Calculated properties

r²SCAN run on AuCr4V5 [P4/mmm, no. 123] finished: local magnetic moment on Au = 0.10 μ_B
r²SCAN run on Ag3Ba3Sr2 [Cmcm, no. 63] finished: local magnetic moment on Sr = 0.04 μ_B
r²SCAN run on CCo17Y2 [C2/m, no. 12] finished: local magnetic moment on Y = -0.13 μ_B, local magnetic moment on C = 0.04 μ_B
r²SCAN run on CoFe5Ga2 [Pbam, no. 55] finished: local magnetic moment on Co = 1.78 μ_B, local magnetic moment on Ga = -0.15 μ_B
r²SCAN run on BaIn3Ru [Pm-3m, no. 221] finished: local magnetic moment on Ba = 0.07 μ_B, local magnetic moment on Ru = 0.26 μ_B
r2SCAN+U run on CrV2O7 [Pa-3] finished: local magnetic moment on Cr = 1.68 μ_B, local magnetic moment on V = 0.07 μ_B
r2SCAN+U+rVV10 run on Cl8H2KMo [P-1, no. 2] finished: local magnetic moment on Mo = 0.76 μ_B
r2SCAN+U+rVV10 run on NiO8Tc2 [P-3m1, no. 164] finished: local magnetic moment on Ni = 1.71 μ_B